Relaxed structures from a DFT study of Hf on Si's site at the 30° Shockley partial in Si (Fd-3m)

They can include metastable forms and reference structures, such as a clean host or a free molecule. Learned potentials proposed many of the starting structures, and made any amorphous part.

The defect in the perfect supercell (HfSi575, charge +1, net moment 1 μB), relaxed in r2SCAN:
576
Lattice="20.0042 -18.8602 0 20.0042 18.8602 0 0 0 15.3993" pbc="T T T"
Si 20.002 -16.503 0
Si 22.225 -15.718 0
Si 15.555 -13.366 -0.001
Si 22.219 -13.361 0
Si 17.777 -12.577 -0.001
Si 24.441 -12.576 0.002
Si 11.114 -10.22 -0.001
Si 17.776 -10.219 -0.001
Si 24.431 -10.219 0.002
Si 13.335 -9.432 -0.001
Si 19.997 -9.431 0
Si 26.648 -9.42 0.019
Si 13.335 -7.074 -0.001
Si 19.994 -7.073 -0.001
Si 26.626 -7.065 0.017
Si 8.895 -6.286 -0.001
Si 15.555 -6.286 -0.001
Si 22.215 -6.286 0.001
Si 28.833 -6.276 0.037
Si 8.893 -3.928 -0.001
Si 15.557 -3.928 -0.001
Si 22.22 -3.928 0
Si 28.886 -3.921 0.003
Si 35.573 -3.921 0.003
Si 4.451 -3.141 0
Si 11.115 -3.141 -0.001
Si 17.778 -3.143 -0.001
Si 24.442 -3.142 0
Si 4.449 -0.783 0
Si 11.114 -0.783 -0.001
Si 17.781 -0.785 -0.001
Si 24.447 -0.785 0
Si 37.789 -0.784 0
Si 0.003 0.001 0
Si 6.672 0.004 0
Si 13.336 0.003 -0.001
Si 20.003 0 -0.001
Si 26.67 -0.001 -0.001
Si 6.669 2.362 0
Si 13.337 2.361 0
Si 20.006 2.358 -0.001
Si 26.673 2.356 -0.001
Si 8.893 3.149 0
Si 22.229 3.143 -0.001
Si 35.56 3.135 -0.001
Si 8.887 5.511 0.003
Si 22.231 5.5 -0.001
Si 28.897 5.495 -0.002
Si 17.79 6.288 -0.001
Si 24.454 6.287 -0.001
Si 31.118 6.282 -0.001
Si 17.793 8.644 0
Si 24.455 8.644 -0.001
Si 11.108 8.664 0.007
Si 20.015 9.434 -0.001
Si 26.677 9.43 -0.001
Si 20.018 11.791 0.001
Si 26.678 11.787 -0.001
Si 15.627 12.585 0.028
Si 22.239 12.577 0
Si 22.233 14.934 0
Si 17.792 15.721 0.002
Si 13.39 9.429 0.09
Si 13.402 11.898 0.092
Si 18.891 -15.718 1.925
Si 18.888 -13.361 1.925
Si 25.556 -13.359 1.926
Si 14.446 -12.577 1.924
Si 21.11 -12.575 1.926
Si 14.445 -10.219 1.924
Si 21.106 -10.218 1.926
Si 27.777 -10.216 1.928
Si 10.004 -9.432 1.924
Si 16.666 -9.431 1.924
Si 23.326 -9.429 1.929
Si 29.997 -9.413 1.936
Si 10.005 -7.074 1.923
Si 16.664 -7.073 1.924
Si 23.313 -7.072 1.932
Si 30 -7.06 1.93
Si 12.225 -6.286 1.923
Si 18.886 -6.286 1.925
Si 25.528 -6.282 1.94
Si 5.561 -3.928 1.925
Si 12.225 -3.928 1.924
Si 18.889 -3.929 1.924
Si 25.552 -3.926 1.927
Si 32.229 -3.92 1.929
Si 7.783 -3.142 1.924
Si 14.446 -3.141 1.924
Si 21.11 -3.143 1.925
Si 27.775 -3.14 1.928
Si 34.456 -3.144 1.927
Si 1.115 -0.783 1.925
Si 7.781 -0.784 1.925
Si 14.447 -0.783 1.924
Si 21.114 -0.785 1.924
Si 27.781 -0.784 1.925
Si 34.453 -0.788 1.925
Si 3.337 0.002 1.925
Si 10.003 0.002 1.924
Si 16.669 0.003 1.922
Si 23.336 0 1.924
Si 30.008 -0.012 1.918
Si 36.675 -0.002 1.925
Si 30.008 2.348 1.921
Si 3.333 2.359 1.925
Si 10.002 2.36 1.925
Si 16.672 2.361 1.922
Si 23.34 2.357 1.924
Si 36.673 2.355 1.925
Si 5.556 3.144 1.925
Si 12.223 3.149 1.922
Si 18.895 3.144 1.924
Si 25.562 3.142 1.924
Si 32.229 3.136 1.922
Si 12.223 5.511 1.927
Si 18.899 5.5 1.925
Si 25.564 5.499 1.924
Si 32.229 5.495 1.923
Si 7.774 6.289 1.928
Si 14.455 6.267 1.932
Si 21.121 6.287 1.924
Si 27.787 6.283 1.923
Si 21.123 8.644 1.924
Si 27.787 8.641 1.923
Si 16.701 9.44 1.93
Si 23.345 9.431 1.924
Si 16.713 11.795 1.948
Si 23.348 11.789 1.925
Si 18.928 12.578 1.937
Si 25.569 12.574 1.924
Si 18.903 14.935 1.927
Si 21.124 15.72 1.926
Si 32.224 -6.275 1.978
Si 14.493 8.619 1.993
Si 20.003 -16.502 3.85
Si 22.226 -15.716 3.85
Si 15.556 -13.361 3.85
Si 22.223 -13.359 3.85
Si 17.778 -12.574 3.85
Si 11.114 -10.219 3.849
Si 17.776 -10.217 3.85
Si 24.443 -10.216 3.85
Si 13.335 -9.431 3.849
Si 13.333 -7.073 3.849
Si 8.896 -6.287 3.849
Si 15.554 -6.286 3.849
Si 8.893 -3.929 3.849
Si 15.556 -3.927 3.849
Si 4.452 -3.142 3.85
Si 11.115 -3.142 3.849
Si 17.777 -3.142 3.848
Si 4.448 -0.784 3.85
Si 11.114 -0.784 3.849
Si 17.78 -0.784 3.847
Si 24.447 -0.783 3.85
Si 31.117 -0.783 3.85
Si 37.788 -0.784 3.85
Si 0.002 0.001 3.85
Si 6.67 0.001 3.85
Si 13.335 0.003 3.848
Si 20.003 0 3.849
Si 26.669 0.001 3.85
Si 33.341 -0.001 3.849
Si 6.667 2.358 3.85
Si 13.336 2.362 3.848
Si 20.006 2.357 3.849
Si 26.672 2.358 3.849
Si 33.34 2.356 3.849
Si 22.229 3.143 3.849
Si 28.896 3.138 3.847
Si 35.562 3.142 3.849
Si 22.232 5.5 3.849
Si 28.897 5.496 3.848
Si 24.454 6.286 3.849
Si 31.118 6.283 3.848
Si 24.456 8.643 3.848
Si 26.678 9.428 3.849
Si 26.68 11.786 3.848
Si 24.445 -12.572 3.85
Si 19.997 -9.43 3.851
Si 26.665 -9.425 3.852
Si 19.991 -7.072 3.852
Si 26.662 -7.068 3.851
Si 22.21 -6.285 3.855
Si 28.884 -6.28 3.854
Si 22.22 -3.927 3.85
Si 28.892 -3.923 3.85
Si 35.569 -3.925 3.852
Si 24.442 -3.14 3.851
Si 31.115 -3.138 3.852
Si 8.889 3.144 3.85
Si 15.562 3.136 3.851
Si 8.888 5.501 3.851
Si 15.57 5.491 3.858
Si 11.11 6.289 3.852
Si 17.79 6.284 3.851
Si 11.111 8.645 3.853
Si 17.797 8.64 3.857
Si 13.329 9.441 3.868
Si 20.018 9.432 3.852
Si 13.344 11.796 3.873
Si 20.029 11.788 3.858
Si 15.569 12.58 3.854
Si 22.246 12.576 3.854
Si 22.235 14.933 3.85
Si 17.788 15.719 3.851
Si 18.892 -15.717 5.774
Si 18.89 -13.36 5.774
Si 25.557 -13.359 5.774
Si 14.445 -12.575 5.774
Si 21.112 -12.573 5.774
Si 14.444 -10.218 5.774
Si 21.11 -10.216 5.774
Si 27.778 -10.215 5.774
Si 10.004 -9.432 5.774
Si 16.665 -9.43 5.774
Si 23.332 -9.428 5.774
Si 29.998 -9.423 5.774
Si 10.004 -7.074 5.774
Si 16.661 -7.072 5.774
Si 23.329 -7.071 5.774
Si 30.002 -7.067 5.774
Si 12.225 -6.287 5.774
Si 18.88 -6.285 5.774
Si 25.551 -6.283 5.774
Si 32.225 -6.279 5.774
Si 5.563 -3.929 5.774
Si 12.224 -3.929 5.774
Si 18.887 -3.927 5.774
Si 25.556 -3.926 5.774
Si 32.23 -3.923 5.774
Si 7.784 -3.142 5.774
Si 14.445 -3.141 5.774
Si 21.109 -3.141 5.774
Si 27.778 -3.139 5.774
Si 34.454 -3.141 5.774
Si 1.114 -0.784 5.774
Si 7.781 -0.785 5.774
Si 14.446 -0.782 5.774
Si 21.113 -0.784 5.774
Si 27.782 -0.783 5.774
Si 34.453 -0.784 5.774
Si 3.337 0.001 5.774
Si 10.003 0.001 5.774
Si 16.67 -0.003 5.774
Si 23.335 0.002 5.774
Si 30.004 0.002 5.774
Si 36.676 0 5.774
Si 3.333 2.358 5.774
Si 10.002 2.358 5.774
Si 16.675 2.352 5.774
Si 23.339 2.359 5.774
Si 30.006 2.357 5.774
Si 36.674 2.357 5.774
Si 5.555 3.144 5.774
Si 12.224 3.144 5.774
Si 18.896 3.141 5.774
Si 25.562 3.144 5.774
Si 32.229 3.141 5.774
Si 12.226 5.501 5.774
Si 18.902 5.497 5.774
Si 25.564 5.5 5.774
Si 32.228 5.498 5.774
Si 7.775 6.289 5.774
Si 14.449 6.282 5.774
Si 21.123 6.285 5.774
Si 27.787 6.283 5.774
Si 14.46 8.638 5.774
Si 21.128 8.641 5.774
Si 27.787 8.641 5.774
Si 16.679 9.434 5.774
Si 23.349 9.43 5.774
Si 16.683 11.791 5.775
Si 23.357 11.787 5.774
Si 18.907 12.577 5.774
Si 25.575 12.574 5.774
Si 18.9 14.933 5.774
Si 21.123 15.719 5.774
Si 20.003 -16.502 7.699
Si 22.226 -15.716 7.699
Si 15.556 -13.361 7.699
Si 22.223 -13.359 7.699
Si 17.778 -12.574 7.699
Si 24.445 -12.572 7.698
Si 11.114 -10.219 7.7
Si 17.776 -10.217 7.699
Si 24.443 -10.215 7.699
Si 13.335 -9.431 7.7
Si 19.997 -9.43 7.698
Si 26.665 -9.425 7.696
Si 13.333 -7.073 7.7
Si 19.991 -7.072 7.696
Si 26.662 -7.068 7.698
Si 8.896 -6.287 7.7
Si 15.554 -6.286 7.7
Si 22.21 -6.284 7.693
Si 28.885 -6.28 7.695
Si 8.893 -3.929 7.7
Si 15.556 -3.927 7.699
Si 22.22 -3.927 7.698
Si 28.892 -3.923 7.698
Si 35.569 -3.925 7.697
Si 4.452 -3.142 7.699
Si 11.115 -3.142 7.7
Si 17.778 -3.142 7.7
Si 24.442 -3.14 7.697
Si 31.115 -3.138 7.696
Si 4.448 -0.784 7.699
Si 11.114 -0.784 7.699
Si 17.78 -0.784 7.701
Si 24.447 -0.783 7.698
Si 31.117 -0.783 7.699
Si 37.788 -0.784 7.699
Si 0.002 0.001 7.699
Si 6.67 0.001 7.699
Si 13.335 0.003 7.701
Si 20.003 0 7.7
Si 26.669 0.002 7.699
Si 33.341 -0.001 7.7
Si 6.667 2.358 7.699
Si 13.336 2.362 7.7
Si 20.006 2.357 7.7
Si 26.672 2.358 7.699
Si 33.34 2.356 7.699
Si 8.889 3.144 7.698
Si 15.562 3.136 7.697
Si 22.229 3.143 7.7
Si 28.896 3.138 7.702
Si 35.562 3.142 7.699
Si 8.888 5.501 7.697
Si 15.57 5.491 7.69
Si 22.232 5.5 7.7
Si 28.897 5.496 7.701
Si 11.109 6.289 7.696
Si 17.79 6.284 7.698
Si 24.454 6.286 7.7
Si 31.118 6.283 7.7
Si 11.111 8.645 7.695
Si 17.797 8.64 7.692
Si 24.456 8.643 7.7
Si 13.329 9.441 7.68
Si 20.018 9.432 7.697
Si 26.678 9.428 7.7
Si 13.344 11.796 7.676
Si 20.029 11.788 7.691
Si 26.68 11.786 7.7
Si 15.569 12.58 7.695
Si 22.246 12.576 7.695
Si 22.235 14.933 7.698
Si 17.788 15.719 7.698
Si 18.891 -15.718 9.624
Si 18.888 -13.361 9.624
Si 25.556 -13.359 9.623
Si 14.446 -12.577 9.625
Si 21.11 -12.575 9.623
Si 14.445 -10.219 9.624
Si 21.106 -10.218 9.623
Si 27.777 -10.216 9.62
Si 10.004 -9.432 9.625
Si 16.666 -9.431 9.624
Si 23.326 -9.429 9.62
Si 29.997 -9.413 9.613
Si 10.005 -7.074 9.625
Si 16.664 -7.073 9.624
Si 23.314 -7.072 9.617
Si 30 -7.06 9.619
Si 12.225 -6.286 9.625
Si 18.886 -6.286 9.624
Si 25.528 -6.282 9.609
Si 32.224 -6.275 9.572
Si 5.561 -3.928 9.624
Si 12.225 -3.928 9.624
Si 18.889 -3.929 9.624
Si 25.552 -3.926 9.621
Si 32.229 -3.92 9.619
Si 7.783 -3.142 9.624
Si 14.446 -3.141 9.624
Si 21.11 -3.142 9.624
Si 27.775 -3.14 9.62
Si 34.455 -3.144 9.622
Si 1.115 -0.784 9.623
Si 7.781 -0.784 9.624
Si 14.447 -0.783 9.624
Si 21.114 -0.785 9.624
Si 27.781 -0.784 9.623
Si 34.453 -0.788 9.624
Si 3.337 0.002 9.624
Si 10.003 0.002 9.624
Si 16.669 0.003 9.626
Si 23.336 0 9.624
Si 30.008 -0.013 9.63
Si 36.675 -0.002 9.624
Si 30.008 2.348 9.628
Si 3.333 2.359 9.624
Si 10.002 2.36 9.623
Si 16.672 2.361 9.626
Si 23.34 2.357 9.625
Si 36.673 2.355 9.624
Si 5.556 3.144 9.623
Si 12.223 3.149 9.627
Si 18.895 3.144 9.625
Si 25.562 3.142 9.625
Si 32.229 3.136 9.626
Si 12.223 5.511 9.621
Si 18.899 5.5 9.624
Si 25.564 5.499 9.625
Si 32.229 5.495 9.626
Si 7.774 6.289 9.62
Si 14.455 6.266 9.616
Si 21.121 6.287 9.625
Si 27.787 6.283 9.626
Si 14.493 8.618 9.556
Si 21.123 8.644 9.624
Si 27.787 8.641 9.625
Si 16.701 9.44 9.619
Si 23.345 9.431 9.625
Si 16.713 11.795 9.601
Si 23.348 11.788 9.624
Si 18.928 12.578 9.612
Si 25.569 12.574 9.624
Si 18.903 14.935 9.621
Si 21.124 15.72 9.623
Si 20.002 -16.503 11.549
Si 22.225 -15.718 11.549
Si 15.555 -13.366 11.549
Si 22.219 -13.361 11.548
Si 17.777 -12.577 11.549
Si 24.441 -12.576 11.546
Si 11.114 -10.22 11.549
Si 17.776 -10.219 11.549
Si 24.43 -10.219 11.546
Si 13.335 -9.432 11.549
Si 19.997 -9.431 11.549
Si 26.648 -9.42 11.53
Si 13.335 -7.074 11.549
Si 19.994 -7.073 11.549
Si 26.626 -7.065 11.532
Si 8.895 -6.286 11.549
Si 15.555 -6.286 11.549
Si 22.215 -6.286 11.548
Si 28.833 -6.276 11.511
Si 8.893 -3.928 11.549
Si 15.557 -3.928 11.549
Si 22.22 -3.928 11.549
Si 28.886 -3.921 11.545
Si 35.573 -3.921 11.546
Si 4.451 -3.141 11.549
Si 11.115 -3.141 11.549
Si 17.778 -3.142 11.549
Si 24.442 -3.142 11.548
Si 4.449 -0.783 11.549
Si 11.114 -0.783 11.549
Si 17.781 -0.785 11.549
Si 24.447 -0.785 11.549
Si 37.789 -0.784 11.549
Si 0.003 0.001 11.549
Si 6.672 0.004 11.549
Si 13.336 0.003 11.549
Si 20.003 0 11.549
Si 26.67 -0.001 11.549
Si 6.669 2.362 11.548
Si 13.337 2.361 11.548
Si 20.007 2.357 11.549
Si 26.673 2.356 11.549
Si 8.893 3.149 11.548
Si 22.229 3.143 11.549
Si 35.56 3.135 11.55
Si 8.888 5.511 11.546
Si 22.231 5.5 11.549
Si 17.79 6.288 11.55
Si 24.454 6.287 11.549
Si 31.118 6.282 11.55
Si 17.792 8.644 11.549
Si 24.455 8.644 11.549
Si 11.108 8.664 11.541
Si 13.391 9.43 11.458
Si 26.677 9.43 11.549
Si 20.018 11.791 11.547
Si 26.678 11.787 11.549
Si 13.402 11.897 11.456
Si 15.627 12.585 11.521
Si 22.239 12.577 11.549
Si 22.233 14.934 11.549
Si 17.792 15.72 11.547
Si 31.128 -3.19 11.572
Si 31.12 -0.817 11.554
Si 33.338 -0.018 11.553
Si 33.339 2.344 11.551
Si 15.559 3.148 11.552
Si 28.897 3.136 11.551
Si 15.566 5.509 11.55
Si 28.897 5.495 11.55
Si 11.117 6.295 11.557
Si 20.015 9.434 11.55
Si 18.888 -15.722 13.474
Si 18.887 -13.364 13.474
Si 25.543 -13.368 13.474
Si 14.445 -12.578 13.474
Si 21.109 -12.576 13.474
Si 14.445 -10.22 13.474
Si 21.106 -10.218 13.474
Si 27.695 -10.242 13.474
Si 10.004 -9.432 13.474
Si 16.666 -9.432 13.474
Si 23.327 -9.429 13.474
Si 29.895 -9.432 13.474
Si 10.004 -7.074 13.474
Si 16.665 -7.074 13.474
Si 23.323 -7.072 13.474
Si 29.881 -6.966 13.474
Si 12.225 -6.286 13.474
Si 18.885 -6.287 13.474
Si 25.543 -6.282 13.474
Si 32.23 -4.036 13.474
Si 5.561 -3.927 13.474
Si 12.225 -3.928 13.474
Si 18.889 -3.929 13.474
Si 25.552 -3.926 13.474
Si 34.429 -3.19 13.474
Si 7.783 -3.141 13.474
Si 14.446 -3.142 13.474
Si 21.11 -3.143 13.474
Si 27.776 -3.145 13.474
Si 1.113 -0.785 13.474
Si 7.781 -0.783 13.474
Si 14.447 -0.783 13.474
Si 21.114 -0.785 13.474
Si 27.782 -0.788 13.474
Si 34.447 -0.817 13.474
Si 3.336 -0.001 13.474
Si 10.003 0.003 13.474
Si 16.67 0.001 13.474
Si 23.337 0 13.474
Si 30.009 -0.018 13.474
Si 36.669 -0.013 13.474
Si 30.008 2.344 13.474
Si 36.67 2.347 13.474
Si 3.329 2.355 13.474
Si 10.001 2.362 13.474
Si 16.673 2.36 13.474
Si 23.339 2.357 13.474
Si 5.552 3.138 13.474
Si 12.225 3.142 13.474
Si 18.896 3.143 13.474
Si 25.562 3.142 13.474
Si 32.228 3.134 13.474
Si 12.226 5.502 13.474
Si 18.9 5.501 13.474
Si 25.564 5.499 13.474
Si 32.228 5.494 13.474
Si 7.765 6.267 13.474
Si 14.441 6.295 13.474
Si 21.122 6.288 13.474
Si 27.786 6.284 13.474
Si 21.124 8.645 13.474
Si 27.787 8.642 13.474
Si 14.46 8.664 13.474
Si 16.688 9.447 13.474
Si 23.346 9.432 13.474
Hf 12.22 10.854 13.474
Si 16.687 11.8 13.474
Si 23.348 11.789 13.474
Si 18.911 12.579 13.474
Si 25.569 12.575 13.474
Si 18.9 14.935 13.474
Si 21.123 15.719 13.474
Si 31.128 -3.19 15.376
Si 31.119 -0.817 15.394
Si 33.338 -0.018 15.395
Si 33.339 2.344 15.397
Si 15.559 3.148 15.395
Si 28.897 3.136 15.397
Si 15.566 5.51 15.397
Si 11.117 6.295 15.391
